Calculated properties

compound; system; functional; remark; result
amorphous In-Ga oxide (In:Ga = 1:1); "Ga atom (neighbours O at 1.81, 1.82, 1.87 and 1.93 Å; nearest metal Ga at 2.91 Å; 3.95 Å from the defect) at an O vacancy (charge +2; the missing O was bonded to 4 In; nearest metals In at 2.1 Å, In at 2.2 Å, In at 2.5 Å, In at 2.7 Å and Ga at 3.7 Å)"; r2SCAN; "such values missed their lab check; a learned potential made the glass; the sign means little, as η is near 1"; "quadrupole coupling C_Q of ⁷¹Ga 14.5 MHz; field-gradient asymmetry η 0.91"
low-density non-crystalline InGaZnO4 (mass density 5.24 g/cm³); "Ga atom (bonded to 5 O; 3.81 Å from the defect) at an O vacancy holding one H (charge +1; as H on metal; the missing O was bonded to 2 In and 2 Zn; nearest metals In at 2.0 Å, Zn at 2.2 Å, In at 2.2 Å, Zn at 2.3 Å and Ga at 3.4 Å)"; LAK on r2SCAN geometries; "such values missed their lab check; a learned potential made the glass"; quadrupole coupling C_Q of ⁷¹Ga -15.7 MHz
amorphous In-Ga-Zn oxide (In:Ga:Zn = 1:3:2); Ga atom (bonded to 4 O at 1.80 to 1.88 Å) (the higher in coupling of 2 such), defect-free, quenched sample 5; LAK on r2SCAN geometries; "such values missed their lab check; a learned potential made the glass"; quadrupole coupling C_Q of ⁷¹Ga 17.3 MHz
amorphous gallium-zinc oxide (2:1 Ga:Zn); "Ga atom (neighbours O at 1.87, 1.90, 1.94 and 2.08 Å; H at 1.69 Å; nearest metal Ga at 2.85 Å; 1.69 Å from the defect) at interstitial H (charge -1; as H on metal; nearest metals Ga at 1.7 Å, Ga at 1.8 Å, Ga at 3.2 Å, Ga at 3.3 Å and Ga at 3.6 Å)"; LAK on r2SCAN geometries; "such values missed their lab check; a learned potential made the glass; usually not the lowest form at this charge; includes a lasting rearrangement of the glass"; "quadrupole coupling C_Q of ⁷¹Ga -11.8 MHz; field-gradient asymmetry η 0.66"
amorphous InGaZnO_x (In/Ga/Zn molar ratio 1/1/2); "Ga atom (bonded to 4 O; 2.56 Å from the defect) at interstitial H (charge -1; as a hydroxyl; nearest metals Zn at 2.3 Å, Zn at 2.4 Å, In at 2.5 Å, Ga at 2.6 Å and Ga at 2.8 Å)"; HSE06 on r2SCAN geometries; "such values missed their lab check; a learned potential made the glass; it may ionize in a larger cell; metals trap two of the electrons, and in HSE06 such forms are almost never as stable as charge +1"; quadrupole coupling C_Q of ⁷¹Ga 12.9 MHz
amorphous In-Ga-Zn oxide (In:Ga:Zn = 4:2:3); "Ga atom (bonded to 4 O; 3.82 Å from the defect) at interstitial H (charge +1; as a hydroxyl; nearest metals Ga at 2.4 Å, Zn at 2.5 Å, In at 2.5 Å, Zn at 2.7 Å and In at 2.7 Å)"; HSE06 on r2SCAN geometries; "such values missed their lab check; a learned potential made the glass"; quadrupole coupling C_Q of ⁷¹Ga 18.0 MHz
amorphous gallium-zinc oxide (5:1 Ga:Zn); "Ga atom (bonded to 4 O; 3.82 Å from the defect) at interstitial H (charge +1; as a hydroxyl; nearest metals Ga at 2.4 Å, Ga at 2.6 Å, Ga at 2.6 Å, Ga at 2.8 Å and Ga at 3.4 Å)"; r2SCAN; "such values missed their lab check; a learned potential made the glass; includes a lasting rearrangement of the glass"; "quadrupole coupling C_Q of ⁷¹Ga 21.5 MHz; field-gradient asymmetry η 0.62"
amorphous In-Ga-Zn oxide (In:Ga:Zn = 1:2:1); Ga atom (bonded to 5 O at 1.85 to 2.09 Å) (the lower in coupling of 2 such), defect-free, quenched sample 2; r2SCAN; "such values missed their lab check; a learned potential made the glass"; "quadrupole coupling C_Q of ⁷¹Ga -15.1 MHz; field-gradient asymmetry η 0.12"
amorphous In-Ga oxide (In:Ga = 2:1); Ga atom (bonded to 4 O at 1.81 to 1.91 Å) (the lower in coupling of 2 such), defect-free, quenched sample 1; HSE06 on r2SCAN geometries; "such values missed their lab check; a learned potential made the glass"; quadrupole coupling C_Q of ⁷¹Ga 19.9 MHz
amorphous form of Ga2O3; "Ga atom (bonded to 5 O; 3.46 Å from the defect) at interstitial H (charge -1; as a hydroxyl; nearest metals Ga at 2.4 Å, Ga at 2.5 Å, Ga at 2.5 Å, Ga at 2.6 Å and Ga at 2.7 Å)"; LAK on r2SCAN geometries; "such values missed their lab check; a learned potential made the glass; metals trap two of the electrons, and in HSE06 such forms are almost never as stable as charge +1; includes a lasting rearrangement of the glass"; quadrupole coupling C_Q of ⁷¹Ga 16.7 MHz